Calculated properties

At the RPBE level, the CsCl-type OsAl (1 2 1) planar fault (initial APB vector 1/2[1 $\bar{1}$ 1], final vector ≈ [0.62 -0.62 0.62]) (remark: not checked against measurements; it slid to another displacement vector as it relaxed) shows an excess energy per unit area of the APB of 0.479 J/m2. According to PBE0-D3(BJ)//ωB97X-D3(BJ), electron ionization of gaseous LiH with loss of a neutral hydrogen atom to leave Li⁺ + 2e⁻ (remark: not checked against measurements) has a thermochemical onset at 0 K of 7.73 eV. According to ωB97M-V//ωB97X-D3(BJ), the gas-phase protolysis Ir(C2H4)2Cp + HI → Ir(C2H4)2I + CpH (remark: this method missed its lab check on activation energies; the saddle lies below the separated products) has a Δ‡H at 298 K (singlet PES, referenced to separated reactants) of 98.2 kJ/mol. At the DFT-r2SCAN level, interstitial O in amorphous Ga-Zn oxide (Ga:Zn = 1:5) (at a site where it rests at charge 0 as a peroxide ion, with O bonded to Zn at 1.93 Å, Zn at 2.08 Å, and O bonded to Zn at 1.94 Å, Zn at 1.98 Å) (remark: a learned potential made the glass; not checked against measurements, and a related check on crystals missed; the RPA puts such levels lower in energy; one site in one model; includes a lasting rearrangement of the glass) shows a (0/−2) transition level below the conduction band of 1.01 eV. At the DD-PBE0 level, interstitial O in amorphous In-Ga oxide (In:Ga = 3:1) (at a site where it rests at charge 0 as a peroxide ion, with O bonded to In at 2.12 Å, In at 2.24 Å, and O bonded to In at 2.20 Å, In at 2.28 Å) (remark: a learned potential made the glass; not checked against measurements, and a related check on crystals missed; one site in one model) shows a (0/−2) transition level below the conduction band of 0.80 eV and a (0/−2) transition level above the valence band of 2.19 eV. According to DFT-PBEsol, NbSn$_2$ (Fddd, No. 70) (r2SCAN structure, axes a < b < c) has an a-axis ρ₀λ figure of merit in the constant-mean-free-path approximation of 22.0 ×10⁻¹⁶ Ω m², a (ρ₀λ)_b, constant mean free path of 17.2 ×10⁻¹⁶ Ω m², a c-axis ρ₀λ figure of merit in the constant-mean-free-path approximation of 25.3 ×10⁻¹⁶ Ω m² and a ρλ (constant λ, from direction-averaged σ) of 20.9 ×10⁻¹⁶ Ω m². At the r2SCAN+rVV10 on rescaled rev-vdW-DF2 geometries level, substitutional As at the Ni site 3.8 Å below the Si-terminated NiSi$_2$(111) surface (remark: the same calculation in rev-vdW-DF2 missed its lab check on pure metals) shows an incorporation energy of As in place of Ni (As supplied by gaseous AsH$_3$ minus 3/2 H$_2$, removed atom added to the ferromagnetic Ni crystal) of 4.25 eV. According to r2SCAN+rVV10, a single Al adatom on free-standing pristine monolayer 1H-WSe$_2$ under 4% biaxial tensile strain (where it lands, in a periodic sheet of 81 atoms) (remark: the spin state depends on the k-mesh) has a highest occupied level relative to vacuum on the atom side of -4.25 eV and a lowest unoccupied eigenvalue aligned to the electrostatic vacuum potential on the atom's side of -4.15 eV.